Computed values

gaseous PO(OMe)2, name: dimethoxooxophosphorus / G0W0@ωB97X-D3(BJ)//ωB97X-D3(BJ) (remark: not checked against measurements) / BE of occupied level 7 (levels counted from the highest, degeneracies grouped): 13.4 eV / BE of occupied level 8 (levels counted from the highest, degeneracies grouped): 13.5 eV / BE of occupied level 9 (levels counted from the highest, degeneracies grouped): 14.0 eV / BE of occupied level 10 (levels counted from the highest, degeneracies grouped): 15.0 eV / BE of occupied level 11 (levels counted from the highest, degeneracies grouped): 15.4 eV / BE of occupied level 12 (levels counted from the highest, degeneracies grouped): 15.5 eV
gaseous B(vinyl)Cl2, name: dichloro(vinyl)borane / G0W0@ωB97X-D3(BJ)//ωB97X-D3(BJ) / BE of occupied level 7 (levels counted from the highest, degeneracies grouped): 14.2 eV / BE of occupied level 8 (levels counted from the highest, degeneracies grouped): 15.4 eV / BE of occupied level 9 (levels counted from the highest, degeneracies grouped): 16.4 eV / BE of occupied level 10 (levels counted from the highest, degeneracies grouped): 17.3 eV / BE of occupied level 11 (levels counted from the highest, degeneracies grouped): 20.0 eV
gaseous SiH3(NSi2H6), name: trisilylamine (TSA) / G0W0@ωB97X-D3(BJ)//ωB97X-D3(BJ) / BE of occupied level 7 (levels counted from the highest, degeneracies grouped): 17.1 eV / BE of occupied level 8 (levels counted from the highest, degeneracies grouped): 18.7 eV
gaseous Ir(OAc)3, name: tris(acetato)iridium / G0W0@ωB97X-D3(BJ)//ωB97X-D3(BJ) (remark: not checked against measurements) / BE of occupied level 7 (levels counted from the highest, degeneracies grouped): 12.6 eV / BE of occupied level 8 (levels counted from the highest, degeneracies grouped): 13.2 eV / BE of occupied level 9 (levels counted from the highest, degeneracies grouped): 13.9 eV / BE of occupied level 10 (levels counted from the highest, degeneracies grouped): 14.3 eV / BE of occupied level 11 (levels counted from the highest, degeneracies grouped): 14.7 eV / BE of occupied level 12 (levels counted from the highest, degeneracies grouped): 16.0 eV